1. LiInP2Se6 (P-31c): HSE calculated smallest direct band-gap energy Eg,dir 2.19 eV, bandgap calculated with spin–orbit coupling (SOC) 1.92 eV
2. orthorhombic PbDyCuSe3 (Pnma, orthorhombic): HSE (remark: 4f levels left out) calculated smallest direct band-gap energy Eg,dir 2.14 eV, bandgap calculated with spin–orbit coupling (SOC) 1.73 eV